Computed values

MgAgZn2 (Cmmm, no. 65) / PBEsol / average DOS within approximately ±0.2 eV of the Fermi level: 0.288 states/eV per atom / Fermi velocity averaged over the Fermi surface: 10.62 10⁵ m/s / isotropically averaged Drude plasma energy: 8.441 eV / direction-averaged ρλ: 8.516 10⁻¹⁶ Ω m²
Ba2Cu2Cd2S5 (C2/m, no. 12), -1% [001] uniaxial strain / PET-OMAD-S+D3(BJ) (machine-learned potential) / E_strain: 0.556 meV atom⁻¹ / σ_uniaxial (tensile > 0): -0.864 GPa
FeMn2Pt (P4/mmm) / PBEsol+SOC (remark: doubtful) / average DOS within approximately ±0.2 eV of the Fermi level: 1.498 states/eV per atom / largest atomic spin magnetic moment: 1.306 μ_B / maximum absolute site-resolved orbital moment m_orb: 0.069 μ_B
Sn2Bi2STe4 (R3m) / rVV10 (remark: without LO-TO splitting) / highest Γ-point phonon frequency: 184 cm⁻¹
BaAgBiTe3 (P2_1/m, no. 11) / r2SCAN / ρ: 6.603 g cm⁻³ / ⟨d_NN⟩: 3.071 Å / unit cell dimension a: 9.406 Å / lattice parameter b: 4.575 Å / lattice parameter c: 10.07 Å / β angle of the conventional unit cell: 103.7 degrees
BeCu2SiTe4 (I-42m, no. 121) / HSE06 / computed band gap: 0.87 eV
Sr2NF (Fd-3m, no. 227) / PBEsol / average volume per atom: 18.4 Å³ per atom
ordered TiS0.5Se1.5 (Pm, no. 6), -3% [100] uniaxial strain / r²SCAN+D3(BJ) / average DOS within approximately ±0.2 eV of the Fermi level: 0.194 states/eV per atom / E_strain: 2.618 meV atom⁻¹ / σ_uniaxial (tensile > 0): -1.304 GPa
NaLi2Sb (R3m, no. 160) / PBEsol (remark: without LO-TO splitting) / highest Γ-point phonon frequency: 397 cm⁻¹
Nb3P2 (P4/mbm, no. 127) / HSE06 / formation energy per atom: -0.90 eV per atom
MgZn4O5 (I-4) / r2SCAN / m_e*: 0.24 m_e
Ni2VSi3 (P-4m2) / MVS / average DOS within approximately ±0.4 eV of the Fermi level: 0.612 states/eV per atom
ordered Sn0.25Si0.75 (Cmcm, no. 63), in the unit cell of GeSi3 / PBEsol (remark: doubtful: the gap is so narrow that the bands may be crossed or inverted) / computed lowest direct band-gap energy E_dir: 0.141 eV
MgTiAu2 (P63/mmc), on the lattice of MgScAu2 / r2SCAN / average DOS within approximately ±0.2 eV of the Fermi level: 0.685 states/eV per atom
Nb6AlBi (Pm-3, no. 200) / vdW-DF3-opt1 / average DOS within approximately ±0.2 eV of the Fermi level: 1.301 states/eV per atom
Mg2GeSiAs4 (I-4, no. 82) / PBEsol (remark: doubtful) / static ε_r: 13.5
HgZn3SeTe3 (R3m) / evGW0@r²SCAN / computed lowest direct band-gap energy E_dir: 0.817 eV
CuSiO3 (Pmma, no. 51), +1% equibiaxial strain in (001), other strain components zero / r²SCAN+D3(BJ) (remark: not the ground state; without LO-TO splitting) / highest Γ-point phonon frequency: 1090 cm⁻¹
Li3Ru (P6_3/mmc, no. 194) / SOGGA / formation energy per atom: 0.53 eV per atom
LaRhP (I41md), -0.8% uniaxial strain along [110] / PBEsol / average volume per atom: 19.9 Å³ per atom
Sn2GeSiO8 (C2/m) / mTASK / computed lowest direct band-gap energy E_dir: 3.280 eV
TaCuGeSi (P4/nmm, no. 129) / HSE06 / formation energy per atom: -0.28 eV per atom
ordered In0.75Ga0.25 (Pm-3m, no. 221) / PBEsol / wavenumber of the lowest-lying optical phonon at the Brillouin zone centre (negative if imaginary): 53.48 cm⁻¹
Cd2SnSe3S (Cm) / r2SCAN / avg. distance from Se to its 3 NNs: 2.621 Å / avg. distance from S to its 3 NNs: 2.511 Å